Calculated properties

crystal & space group & case & theory & remark & result \\
\hline
Ta2VO6 & P42/mnm & Co substituting for V, 1 in 4 & r2SCAN & not the ground state & lattice constant a 4.767 Å; lattice constant c 9.108 Å; mean distance from the doped site to its 6 nearest neighbours 2.107 Å; change in volume per atom -0.252 % \\
LiNaRb$_{2}$Te$_{2}$ & P-4m2, tetragonal & - & PBEsol & - & lattice constant a 5.030 Å; lattice constant c 8.098 Å; density 3.697 g/cm³; mean distance to the nearest neighbour 3.238 Å; mean distance from Na to its 4 nearest neighbours 3.010 Å \\
Ca$_{2}$Cu$_{3}$MgSn$_{4}$ & C222, orthorhombic & $\mathrm{Li_{Ca}}$ defect, 1 in 6 & r2SCAN & - & lattice constant a 6.173 Å; lattice constant b 6.176 Å; lattice constant c 11.56 Å; mean distance from the doped site to its 16 nearest neighbours 3.479 Å; change in volume per atom -0.406 % \\
HfO$_{8}$SnZn$_{4}$ & P2/m, monoclinic & - & HSE06 & - & lattice constant a 5.211 Å; lattice constant b 3.253 Å; lattice constant c 9.657 Å \\
Ca3MoO6 & R-3 & - & HSE06 & - & lattice constant a 9.352 Å; lattice constant c 10.97 Å; density 3.744 g/cm³; mean distance to the nearest neighbour 2.032 Å; mean distance from Mo to its 6 nearest neighbours 1.915 Å \\
MoV & Fd-3m, cubic & - & r2SCAN & - & lattice constant a 6.128 Å \\
Ta2VN3 & P-6m2 & O substituting for N (next to 6 Ta), 1 in 12 & r2SCAN & - & lattice constant a 2.889 Å; lattice constant c 8.432 Å; mean distance from the doped site to its 6 nearest neighbours 2.241 Å; change in volume per atom 0.234 % \\
V$_{3}$W$_{5}$ & Im-3m, cubic & $\mathrm{Ti_{W}}$ defect (next to 6 V and 2 W), 1 in 20 & r2SCAN & - & lattice constant a 6.193 Å; mean distance from the doped site to its 8 nearest neighbours 2.705 Å; change in volume per atom 0.090 % \\
GeTaY & I4/mmm, tetragonal & - & r2SCAN & - & lattice constant a 4.015 Å; lattice constant c 15.71 Å \\
SrPb3Ti4O12 & Amm2 & Sn substituting for Pb (site 1 of 3), 1 in 6 & r2SCAN & - & lattice constant a 7.671 Å; lattice constant b 7.651 Å; lattice constant c 8.970 Å; mean distance from the doped site to its 4 nearest neighbours 2.271 Å; change in volume per atom 2.185 % \\
Bi$_{3}$Ge$_{2}$SbTe$_{8}$ & P1, triclinic & - & r2SCAN+rVV10 & - & lattice constant a 4.312 Å; lattice constant b 7.484 Å; lattice constant c 14.17 Å \\
ZrTi3Zn8 & P3m1 & - & r2SCAN & - & lattice constant a 5.072 Å; lattice constant c 8.205 Å \\